Calculated properties

HSE06+D3 gives lithium calcium phosphide (LiCaP) [Pnma, orthorhombic] a volume per atom of 17.6 Å^3/atom.